AuAlS2 (space group No. 156)
functional: r2SCAN
enthalpy of formation: -0.69 eV per atom

MgAsP (space group No. 24), m/n superlattice, m = 1, n = 1
functional: LDA
remark: doubtful: it includes the strain energy of another functional's geometry
enthalpy of formation: -0.33 eV per atom